DFT results

bixbyite In2O3 (Ia-3), interstitial F, charge 0, spin 1/2, about C1 symmetry, nucleus: In with 5 O at 2.11 to 2.21 Å and 1 F at 2.12 Å, 3.16 Å from the atom with the most spin / HSE06 (remark: the isotropic part lacks core polarization) / indium-115 isotropic HFC constant -12.0 MHz / ¹¹⁵In anisotropic HF coupling A_aniso (A∥ = A_iso + 2A_aniso) -0.24 MHz
InGaZnO4 (P2/m), Mg on the Zn site neighboring interstitial O (Mg(Zn)–O(i)), Ga and Zn ordered in rows, charge +1, spin 1/2, about Cs symmetry, nucleus: In with 6 O at 2.08 to 2.24 Å, 2.23 Å from the atom with the most spin, mean of 2 alike / DD-PBE0 on HSE06 geometries (remark: the isotropic part lacks core polarization) / indium-115 isotropic HFC constant -25.1 MHz / ¹¹⁵In anisotropic HF coupling A_aniso (A∥ = A_iso + 2A_aniso) -0.74 MHz